Computed values

* Na single atom on pristine 1T-phase ZrS2 monolayer, free-standing: rev-vdW-DF2 on r2SCAN+rVV10 geometries (remark: the same calculation in r2SCAN+rVV10 missed its lab check; may not be converged) energy relative to the free atom (at the transition state for passing through) 1.99 eV
* amorphous InGaZnO4, Zn atom (bonded to 4 O; 3.96 Å from the defect) at an O vacancy (charge 0; the missing O was bonded to 1 In, 1 Ga and 1 Zn; nearest metals Ga at 1.7 Å, Zn at 1.8 Å, In at 2.4 Å, Zn at 3.2 Å and In at 3.4 Å): r2SCAN (remark: such values missed their lab check; a learned potential made the glass) quadrupole coupling C_Q of ⁶⁷Zn -22.3 MHz, field-gradient asymmetry η 0.85
* gas-phase dissociation CdMe → Cd + CH3: CCSD(T)//ωB97X-D3(BJ) (remark: not checked against measurements) bond dissociation energy at 0 K 0.35 eV
* β-ZrF4(100) with one ZrF4 adunit, ligand transfer F* + Al(CH3)3 → CH3* + AlF(CH3)2, which hands CH3 to the added Zr atom (originally bonded to 6 F), cell area 1.54 nm²: rev-vdW-DF2//r2SCAN+rVV10 (remark: r2SCAN+rVV10 missed its lab check on barriers; a lower path may exist) activation barrier (from the adsorbed state) 0.56 eV, transition-state energy (relative to the separated reactants) -0.49 eV, reverse barrier (from the adsorbed products) 0.86 eV
* a-In–Ga–Zn–O with cation ratio In:Ga:Zn = 1:1:2, H atom (neighbours In at 1.73 Å (which has 4 O), Zn at 1.88 Å (3 O); nearest O at 2.44 and 2.50 Å) at an O vacancy holding two H (charge 0; as two H on metals; the missing O was bonded to 1 In and 3 Zn; nearest metals Zn at 1.8 Å, In at 2.1 Å, Zn at 2.1 Å, Zn at 2.6 Å and Zn at 3.5 Å): LAK on r2SCAN geometries (remark: such values missed their lab check, which had only other elements; a learned potential made the glass) quadrupole coupling C_Q of ²H 0.063 MHz, field-gradient asymmetry η 0.34
* single gas-phase pair of neutral Ne and Cr atoms, lowest state identified, atoms colliding head-on, vs. initial relative kinetic energy: scalar-relativistic ωB97M-V (remark: not checked against measurements) distance of closest approach (at 1 eV) 1.948 Å, distance of closest approach (at 3 eV) 1.615 Å, distance of closest approach (at 10 eV) 1.337 Å, distance of closest approach (at 30 eV) 1.101 Å, distance of closest approach (at 100 eV) 0.813 Å, distance of closest approach (at 300 eV) 0.586 Å
* BH2Cl(a) → BHCl(a) + H(a) on the Mo(111) facet: harmonic transition-state theory on r2SCAN+rVV10//rev-vdW-DF2 (remark: the same calculation in rev-vdW-DF2 missed its lab check on barriers; the barrier may be far too high, as the path may not begin at the reactant's lowest pose; a reactant or product has no intact minimum; further bonds break past the saddle) log10 of the forward rate constant in s⁻¹ (200 °C) 9.9, log10 of the forward rate constant in s⁻¹ (300 °C) 10.6, log10 of the forward rate constant in s⁻¹ (400 °C) 11.0, log10 of the reaction probability per collision from the gas (300 °C) 0.0
* gas-phase abstraction reaction of GeH4 with CH3 to give GeH3 and CH4: ωB97X-D3(BJ) Ge-H distance (reacting bond in the first reactant) 1.53 Å, Ge-H Mayer bond order (reacting bond in the first reactant) 0.96, Hirshfeld charge on the Ge in the first reactant 0.24 e